Computed values

According to DFT-r2SCAN, Na2SiO3 (sodium metasilicate) (Cmc2_1, orthorhombic) has a largest ωLO among the polar modes of 1107 cm-1.
According to r2SCAN+U and HSE06, MnCr2TiO6 (R3, rhombohedral) has a largest ωLO among the polar modes of 747 cm-1.
According to r2SCAN and r2SCAN+rVV10, Ca2BiF (P2_1/c, monoclinic) has a largest ωLO among the polar modes of 370 cm-1.
At the DFT-r2SCAN level, Sr2Al2O5 (Ima2, orthorhombic) shows a largest ωLO among the polar modes of 899 cm-1.
According to r2SCAN+U and HSE06, FeScO3 (P6_3/mmc, hexagonal) has a largest ωLO among the polar modes of 721 cm-1.
According to DFT-r2SCAN, TaTeO5 (P1, triclinic) has a largest ωLO among the polar modes of 948 cm-1.
At the DFT-r2SCAN level, Mg4NF5 (C2/m, monoclinic) shows a largest ωLO among the polar modes of 707 cm-1.
At the r2SCAN+U and HSE06 level, Cs2NaVF6 (C2/m, monoclinic) shows a largest ωLO among the polar modes of 562 cm-1.
At the DFT-r2SCAN level, SrCa2O3 (P-3m1, trigonal) shows a largest ωLO among the polar modes of 536 cm-1.
At the r2SCAN and r2SCAN+rVV10 level, SrMg5Bi4 (P-3m1, trigonal) shows a largest ωLO among the polar modes of 243 cm-1.
According to r2SCAN and r2SCAN+rVV10, NaCHN4·H2O (Pmma, orthorhombic) has a largest ωLO among the polar modes of 3451 cm-1.
When CuCl (F-43m) is measured, the zone-centre LO phonon is 27.2 meV, or 219 cm⁻¹. At the DFT-r2SCAN level, γ-copper(I) chloride shows a largest ωLO among the polar modes of 194 cm-1.